Computed values

When an In atom (neighbours O at 2.14, 2.22, 2.27, 2.37 and 2.45 Å; H at 1.81 Å; nearest metal Zn at 3.09 Å; 1.81 Å from the defect) at an O vacancy holding one H (charge -1; as H on metal; the missing O was bonded to 2 In and 2 Zn; nearest metals Zn at 1.6 Å, In at 1.9 Å, Zn at 2.3 Å, In at 2.8 Å and Zn at 3.5 Å) in amorphous indium gallium zinc oxide with an atomic ratio of In:Ga:Zn = 1:1:2 is calculated with DFT-r2SCAN (remark: not checked against measurements; a learned potential made the glass; metals trap two of the electrons, and in HSE06 such forms are almost never as stable as charge +1; without the cell's charged background, about 0.2 eV higher per unit of positive charge; with the core hole its sign may differ), the initial-state In 1s binding-energy shift (relative to its element's mean in the defect-free film) is 0.50 eV and the initial-state In 1s binding-energy shift (relative to the same atom without the defect) is 0.35 eV.